DFT results

Calculations on VPd (P4/mmm) with HSE06 yield a calculated Eg of 0.00 eV.
Calculations on Li2CrOF5 (Cm) with vdW-DF2 yield a calculated Eg of 1.52 eV.
With PBEsol, we obtain for MgSn2As2 (Cmc2_1) a Hill-averaged shear modulus GH of 14.51 GPa, a polycrystalline Young's modulus (Hill) of 39.34 GPa, a polycrystalline Poisson's ratio ν (Hill average) of 0.355, an aggregate compressional wave velocity VP of 3.377 km s⁻¹, an aggregate shear-wave velocity VS of 1.600 km s⁻¹ and a Debye characteristic temperature from elastic data of 185.5 K.
With PBEsol, we obtain for Al5N2AsSb2 (R3m) an average DOS within approximately ±0.2 eV of the Fermi level of 0.345 states/eV per atom.
With r²SCAN, we obtain for PbHg3S4 (I-42m) a directionally averaged hole effective mass (harmonic mean) of 1.145 m0.
Calculations on LiAgGa2S4 (I-42m) with PET-OMAD-S+D3(BJ) (machine-learned potential) yield a V/N of 19.4 A^3/atom.
Calculations on Ag6N2O6SeS (R3) with PBEsol+D3(BJ) (remark: doubtful) yield a directionally averaged hole effective mass (harmonic mean) of 1.989 m0.
Calculations on Hf2PtNiGe2 (R3m) (on the lattice of Ti2PtNiGe2) with GW (G₀W₀@r2SCAN) yield a calculated Eg of 1.31 eV.
Calculations on Ni2AuAl (P4/mmm) with LDA yield a V/N of 12.3 A^3/atom.
With HSEsol, we obtain for CaLaFe2C2 (Imma) a calculated Eg of 0.00 eV.
With optB88-vdW, we obtain for CdI2-type SiS2 (P-3m1) (-1% uniaxial strain along [11-20]) a calculated Eg of 1.30 eV.
Calculations on Zr2Ag3 (P4/nmm) (+1% biaxial strain in the (100) plane) with r2SCAN+SOC yield an average DOS within approximately ±0.2 eV of the Fermi level of 0.583 states/eV per atom.